Crystal, Space group, Case, Method, Remark, Result
TiZn7, Fm-3m, -, WC, -, DOS within ~0.2 eV of EF 0.687 states/eV per atom
Mn3NiSi4, R3, -, PBEsol+SOC, -, DOS within ~0.2 eV of EF 0.734 states/eV per atom; largest on-site spin moment 0.387 μB; maximum absolute local orbital moment 0.001 μB
FeCo2PtN, P4/mmm, -, DFT (PBEsol), -, DOS within ~0.2 eV of EF 0.851 states/eV per atom; spin polarisation of the electronic states near the Fermi level -59.06 %; G_VRH 121.0 GPa; E_VRH 314.3 GPa; elastic stiffness c11 464.0 GPa; elastic stiffness c12 176.3 GPa
IrPb2, Fm-3m, on the lattice of IrSn2, rev-vdW-DF2, -, DOS within ~0.2 eV of EF 0.379 states/eV per atom; Fermi velocity averaged over the Fermi surface 8.329 10⁵ m/s
NbVSe4, Pm, -, PBEsol+SOC, -, DOS within ~0.2 eV of EF 0.551 states/eV per atom; largest on-site spin moment 1.042 μB; maximum absolute local orbital moment 0.012 μB
Hf3B4, Immm, -, r2SCAN meta-GGA, -, DOS within ~0.2 eV of EF 0.298 states/eV per atom
TiVIr6, P-6m2, -, rev-vdW-DF2, -, DOS within ~0.2 eV of EF 0.605 states/eV per atom
RhPt2Cu4Ni, I4/mmm, -, PBEsol+SOC, -, DOS within ~0.2 eV of EF 1.370 states/eV per atom
PbHgZnTe3, I4mm, at 2 GPa, OFR2, -, DOS within ~0.2 eV of EF 0.479 states/eV per atom
Ta4AuC2As, P-6m2, "(0001) biaxial strain, ε = +1.6%", optB86b-vdW, -, DOS within ~0.2 eV of EF 0.319 states/eV per atom
TaNi4Al5, P4/mmm, -, r2SCAN-L, -, DOS within ~0.2 eV of EF 0.399 states/eV per atom
CrV3P4, Pm, "(001) biaxial strain, ε = -2%", r2SCAN+rVV10, "doubtful: the average over energy may be far from the value at the Fermi level itself, and can even change the other way", DOS within ~0.2 eV of EF 0.508 states/eV per atom